compound	symmetry	theory	remark	spin moment per Mo atom [μB]
MoBr3	Pmmn	revPBE	it relaxed far from the starting structure	1.69
Ir3Ge7-type Mo₃Sb₇	-	vdW-DF-cx	-	0.00
red bronze KMo3O9	C2/m	B3LYP	-	0.00
delta-MoN	P6₃mc, No. 186	rev-vdW-DF2	-	0.00
Mo₂S₃	P2₁/m, No. 11	revPBE	-	0.00